{"formula": "clean (-111)-oriented monoclinic ZrO2 surface", "case": "surface Zr atom (bonded to 6 O, and to N of the adsorbate; 1.0 Å below the adsorbate-free surface's top heavy atom; one of 3 alike) beside intact adsorbed ZrCp(NMe2)3, adsorbed at an areal density of 0.75/nm²", "xc": "r²SCAN ΔSCF on r²SCAN+rVV10 geometries", "remark": "its lab check passed, but had no case like this; less sure for a transition metal in a compound", "Zr 3d5/2 chemical shift referenced to the substrate's own Zr 3d5/2 line [eV]": -0.02, "ΔBE_initial(Zr 3d5/2) vs. substrate peak [eV]": 0.05, "final-state contribution to the Zr 3d5/2 core-level shift relative to the substrate peak [eV]": -0.07}
{"formula": "4H-SiC(0001), with one OH on each top Si atom", "case": "Zr atom (bonded to 4 N, and to O of the surface) of intact adsorbed Zr(NMe2)4, coverage 1.02 per nm²", "xc": "HSE06 ΔSCF on r²SCAN+rVV10 geometries", "remark": "not checked against measurements; an idealized termination; at best metastable, as a reacted form is lower; less sure for a transition metal in a compound", "core-level binding-energy shift of Zr 3d5/2 with respect to Zr bonded to 4 N in Zr(NMe2)4 vapor [eV]": 0.13}